Simulation summary

## HfTi2N2O [I4mm]
DFT-PBE results
remark: doubtful: it includes the strain energy of another functional's geometry
ΔEf: -2.0 eV per atom

## Bi2 Ge2 Se2 Te3 [Cm, #8]
DFT-PBEsol results
ΔEf: -0.2 eV per atom

## Ga2 Zr3 [P4/mbm, #127]
PET-OMAD-S (machine-learned potential) results
ΔEf: -0.6 eV per atom

## In6Te3Se2S [Cm], sheet, 1 layer
PBE+D3(BJ) results
ΔEf: -0.3 eV per atom

## Mo2SSe3 [P2/m]
PBE+D3(BJ) results
ΔEf: -0.8 eV per atom

## S3 Sb2, 2D slab
DFT (LDA) results
ΔEf: -0.3 eV per atom

## HfZr2MoB8 [Pmmm]
optB88-vdW results
remark: doubtful: it includes the strain energy of another functional's geometry
ΔEf: -0.8 eV per atom

## Br1 O1 V1 [Pmmn, #59], 2D slab, 1 layer
DFT (LDA) results
remark: doubtful: it includes the strain energy of another functional's geometry
ΔEf: -1.9 eV per atom